Calculated properties

orthorhombic Co2 Ge2 Ni1 [Pmma], (012) surface plane; r2SCAN; surface energy: 1.74 J/m^2
2H-CuAlO2 [P63/mmc], (10-10) surface; r2SCAN; surface energy: 1.15 J/m^2
hexagonal Ge1 Ta2 V3 [P6$_3$/mmc], (21-30) surface plane; r2SCAN; surface energy: 2.59 J/m^2
hexagonal Al3 Cu1 Sc3 Si2 [P-62m], (11-20) surface plane; r2SCAN; surface energy: 1.46 J/m^2
monoclinic Co4 Fe5 Ge1 [C2/m], (401) surface plane; r2SCAN; surface energy: 2.55 J/m^2
orthorhombic Ag5 Cd5 Sr2 [Cmmm], (131) surface plane; r2SCAN; surface energy: 0.78 J/m^2
monoclinic Hg1 Mg2 Se5 Zn2 [C2], (42-1) surface plane; r2SCAN; surface energy: 0.42 J/m^2
orthorhombic O41 Sb24 V2 [P222], (111) surface plane; r2SCAN (remark: perhaps lowered by a distortion); surface energy: 0.34 J/m^2
tetragonal B2 Nb3 [P4/mbm], (310) surface plane; r2SCAN; surface energy: 3.39 J/m^2
orthorhombic Cd1 Rb1 Tb1 Te3 [Cmcm], (011) surface plane; r²SCAN+rVV10; surface energy: 0.42 J/m^2
monoclinic Li3 O16 Sc1 Ti5 Zn3 [P2$_1$], (001) surface plane; r2SCAN; surface energy: 1.03 J/m^2
tetragonal Hf1 Te4 [P4/mcc], (210) surface plane; r²SCAN+rVV10; surface energy: 0.39 J/m^2
cubic Mo3 N1 Zn2 [P4$_1$32], (210) surface plane; r2SCAN; surface energy: 2.32 J/m^2
tapiolite FeTa$_2$O$_6$, (111) surface plane; r2SCAN; surface energy: 1.24 J/m^2
BiTaO4 [Pbcn], (111) surface; r²SCAN+rVV10; surface energy: 0.78 J/m^2
orthorhombic Ni3 P3 Ti2 [Pnma], (001) surface plane, spin polarisation off; r2SCAN; surface energy: 1.52 J/m^2
monoclinic S1 Se1 Si1 [C2/m], (301) surface plane; r²SCAN+rVV10; surface energy: 0.12 J/m^2
Ta3VO8 [Cm], (110) surface; r2SCAN; surface energy: 0.97 J/m^2
hexagonal C3 Ir1 N3 Sr3 [P6$_3$/m], (10-10) surface plane; r2SCAN; surface energy: 0.57 J/m^2
monoclinic As1 Nb9 O25 [C2], (100) surface plane; r2SCAN; surface energy: 0.94 J/m^2
cubic Cd1 In3 Li4 [Im-3m], (211) surface plane; r²SCAN+rVV10; surface energy: 0.80 J/m^2
trigonal Ag1 Ca1 F6 La1 [P3], (10-10) surface plane; r2SCAN (remark: may be polar); surface energy: 0.70 J/m^2
Tm2CdIn5 [P4/mmm], (111) surface; r2SCAN; surface energy: 0.93 J/m^2
orthorhombic Bi6 In2 Sr5 [Pbam], (130) surface plane; r²SCAN+rVV10; surface energy: 0.58 J/m^2